Calculated properties

PBEsol on rescaled r2SCAN geometries run on Ru (P63/mmc), Si-Cl pair (Si on Ru's site and Cl off-centre on a vacant Ru site), 96-site supercell (remark: the same calculation in r2SCAN missed its lab check on indium's pairs in Cu and Ag; may include binding to the vacancy beside Cl; the interaction reaches far, so further shells and periodic images may matter) finished: binding energy (of the most stable configuration found, positive if they attract) = 0.328 eV